Calculations on K2TeBr4I2 in I4/m, No. 87 with DFT-r2SCAN yield a theoretical widest band gap in the vicinity of the Fermi level of 2.004 eV and a theoretical HOMO-LUMO energy gap ΔEHL of 2.004 eV.
Calculations on SnSr2I6 in R-3m, No. 166 with r2SCAN+D3(BJ) yield a theoretical widest band gap in the vicinity of the Fermi level of 2.108 eV and a theoretical HOMO-LUMO energy gap ΔEHL of 2.108 eV.
Calculations on the neutral bromine vacancy in AlBrI2 in Cm, No. 8 (36-atom cell) with HSE06+D3 yield a theoretical widest band gap in the vicinity of the Fermi level of 1.873 eV, a theoretical HOMO-LUMO energy gap ΔEHL of 1.873 eV, a total magnetization of the cell of 1 Bohr magnetons and a max. atomic spin moment ms of 0.228 Bohr magnetons.
Calculations on a neutral aluminum antisite on the gallium site (site 1 of 5) in AlGa5AsSb5 in Pm, No. 6 (24-atom cell) with DFT-HSE06 yield a theoretical widest band gap in the vicinity of the Fermi level of 0.555 eV and a theoretical HOMO-LUMO energy gap ΔEHL of 0.555 eV.
Calculations on a tantalum atom occupying an aluminum lattice site in AlScO3 perovskite (25% Ta) with DFT-HSE06 yield a theoretical widest band gap in the vicinity of the Fermi level of 4.026 eV and a theoretical HOMO-LUMO energy gap ΔEHL of 1.301 eV.
Calculations on Zn substituting for Al (site 1 of 2) in In3AlO6 in R-3 (1 in 4) with optB88-vdW yield a theoretical widest band gap in the vicinity of the Fermi level of 1.483 eV and a theoretical HOMO-LUMO energy gap ΔEHL of 0.000 eV.
Calculations on the neutral lanthanum vacancy in CuLa2LiO2S2 in P-4m2, No. 115 (32-atom cell) with DSH (remark: doubtful) yield a theoretical widest band gap in the vicinity of the Fermi level of 1.339 eV.
Calculations on Ge2Si13As in P1, No. 1 (close pair) with DFT-HSE06 yield a theoretical widest band gap in the vicinity of the Fermi level of 0.249 eV and a theoretical HOMO-LUMO energy gap ΔEHL of 0.249 eV.
Calculations on a cadmium atom occupying a calcium lattice site in PtCaF6 in R-3, No. 148 (1 in 4) with SG4 yield a theoretical widest band gap in the vicinity of the Fermi level of 2.071 eV and a theoretical HOMO-LUMO energy gap ΔEHL of 2.071 eV.
With DFT-HSE06, we obtain for the neutral nitrogen vacancy (site 2 of 4) in AlSc4Y2N7 in R-3m, No. 166 (42-atom cell) a theoretical widest band gap in the vicinity of the Fermi level of 0.727 eV and a theoretical HOMO-LUMO energy gap ΔEHL of 0.000 eV.
With HISS, we obtain for a fluorine atom occupying an oxygen lattice site in Ni2SiO4 in Fd-3m, No. 227 (1 in 16) (remark: doubtful) a theoretical widest band gap in the vicinity of the Fermi level of 2.585 eV.
With mBEEF, we obtain for an iodine atom occupying a tellurium lattice site (next to 2 Hg and 2 Mg) in HgCd2Mg2Te5 in Cm, No. 8 (1 in 15) a theoretical widest band gap in the vicinity of the Fermi level of 1.440 eV and a theoretical HOMO-LUMO energy gap ΔEHL of 0.000 eV.